DFT results

Within PBE+D3(BJ), NbS2Te2W (P-6m2) is found to have a formation energy of -0.62 eV per atom.